DFT results

Compound & Space group & System & Method & Remark & Result \\
\hline
rhombohedral ZnAl3Sr2 & R-3m, no. 166 & - & PBEsol+D3(BJ)+SOC & - & density of electronic states g(E) within roughly 0.2 eV on either side of the Fermi level 0.568 states/eV per atom \\
RhPt2Al2 & P-3m1 & - & r2SCAN meta-GGA & - & lowest zone-center optical phonon frequency (negative if imaginary) 115.0 cm^-1 \\
GaAlN2 & P-4m2 & at 7.5 GPa & r2SCAN meta-GGA & - & calculated E_g (direct) 3.490 eV \\
hexagonal Ga2Ag4ZrSc & P-6m2, no. 187 & - & MACE-MPA-0 (machine-learned potential) & - & lowest zone-center optical phonon frequency (negative if imaginary) 35.84 cm^-1 \\
monoclinic CaSrRa2Br8 & C2/m, no. 12 & +3% [010] uniaxial strain, lateral dimensions fixed & DFT (PBEsol) & - & lowest zone-center optical phonon frequency (negative if imaginary) -43.51 cm^-1; mean electronic dielectric constant ε_∞ 3.403; n_∞ (orientational average) 1.845 \\
tetragonal PtAu2Sc3 & P4/mmm, no. 123 & - & mBEEF & - & ΔH_f -1.1 eV/atom \\
orthorhombic Hg5S2Se2Te & Imm2, no. 44 & - & r2SCAN meta-GGA & - & ΔH_f -0.2 eV/atom \\
rhombohedral Na3PS3 & R3m, no. 160 & - & DFT (PBEsol) & - & volume per atom 21 Å³/atom \\
monoclinic VHfS2Se2 & C2/m, no. 12 & - & MS-B86bl & - & magnetic moment per atom 0.2 μB per atom \\
tetragonal HgMgSiGeAs4 & I-4, no. 82 & - & r2SCAN+D3(BJ) & - & volume per atom 24 Å³/atom \\
hexagonal AuCaAs & P-62m, no. 189 & - & PET-OMAD-S (machine-learned potential) & without LO-TO splitting & highest-frequency Γ mode without LO–TO splitting 228 cm^-1 \\
SiSSe & C2/m & - & r2SCAN+D3(BJ) & - & calculated band gap 2.5 eV \\
trigonal MoTaSSe3 & P3m1, no. 156 & - & DFT (PBEsol) & doubtful: it includes the strain energy of another functional's geometry & ΔH_f -0.8 eV/atom \\
ZrRuC & P-62m & - & WC & doubtful: it includes the strain energy of another functional's geometry & ΔH_f -0.3 eV/atom \\
monoclinic CrLi2OF5 & Cm, no. 8 & at the lattice parameters of Li2MoOF5 & MVS & - & largest local spin magnetic moment μ_spin 1.244 Bohr magnetons \\
rhombohedral Zn3CdSe2Te2 & R3m, no. 160 & - & PET-OMat-S (machine-learned potential) & - & bulk elastic modulus 44 GPa \\
monoclinic MoBa3O6 & C2/m, no. 12 & - & HISS+SOC & - & electron band mass 0.77 m0 \\
tetragonal iron digermanide & I4/mcm, no. 140 & uniaxially strained by -2.4% along [001] & r2SCAN meta-GGA & - & mean lateral strain ε_lat 0.353 % \\
tetragonal IrAgRb2Cl6 & I4/m, no. 87 & - & rMS-RPBEl & - & volume per atom 28 Å³/atom \\
tetragonal Zn3AuCu2 & P4/mmm, no. 123 & - & optB88-vdW & - & ΔH_f -0.2 eV/atom \\
NbRh3 & Pm-3m & +3% biaxial strain in the (110) plane & r2SCAN meta-GGA & - & crystal density 11.05 g cm⁻³; avg. NN distance r_NN 2.690 Å; shortest center-to-vertex distance in the Rh coordination polyhedron 2.690 Å; longest Rh–neighbour distance in the first coordination sphere 2.816 Å; lattice strain Δd/d_0 of the (110) planes -1.602 % \\
monoclinic Ba2N2Br & C2/c, no. 15 & uniaxially strained by -0.8% along [100] & r2SCAN+SOC & - & density of electronic states g(E) within roughly 0.2 eV on either side of the Fermi level 0.452 states/eV per atom \\
orthorhombic Ga12Ru3Fe & Amm2, no. 38 & (001) biaxial strain, ε = +1.2% & HSE06 hybrid DFT & - & lowest zone-center optical phonon frequency (negative if imaginary) 68.66 cm^-1 \\
LaIrZn & P-6m2 & - & optB88-vdW & doubtful & mean magnitude of the group velocity on the Fermi surface 3.619 10⁵ m/s \\